## KSbO2 in C2/c
GGA-PBEsol results
bulk modulus B: 30 GPa

## Cs1 Sc1 Se1 Te1 in R3m, No. 160
GGA-PBEsol results
ΔEf: -1.41 eV/atom

## Al2 Hf1 Ti1 in P4/mmm, No. 123, +4.5% shear, axes [001] and [110]
r²SCAN results
remark: without LO-TO splitting
top zone-centre optical mode: 329 cm⁻¹

## In2P2S2TeSe5 in P1
HSE results
remark: doubtful: it includes the strain energy of another functional's geometry
InPSSe3–InPSTe3 mixing energy (P1 endmembers as reference): 4.683 meV/atom

## CuZnAlSe3 in Cm
GGA-PBEsol results
Debye characteristic temperature from elastic data: 286.5 K

## Li4ZnCuAl2 in Cmmm
r²SCAN results
DOS within ~0.2 eV of EF: 0.284 states/eV per atom

## Ga2 Po1 Te4 in I4/m, No. 87
GGA-PBEsol results
average electron effective mass: 0.16 mₑ

## Be3 Cd3 Se2 Te4 in P3m1, No. 156
HSE results
calculated VBM–CBM gap: 1.16 eV

## Au4 Br3 F1 Se4 in P1, No. 1
GGA-PBEsol results
average volume per atom: 27.5 Å³ per atom

## Al2 La4 O1 in I4/mmm, No. 139, constrained to the La4Ga2O lattice
DFT-LDA results
DOS within ~0.2 eV of EF: 0.872 states/eV per atom

## Al3 As3 Ga1 Sb1 in Pmm2, No. 25
PET-MAD-S 1.6 (machine-learned potential) results
aggregate compressional wave velocity VP: 5.129 km s⁻¹
polycrystalline shear wave velocity: 2.947 km s⁻¹
Debye characteristic temperature from elastic data: 336.1 K

## Al3 Ti2 W1 in P-3m1, No. 164
GGA-PBEsol results
ΔEf: -0.24 eV/atom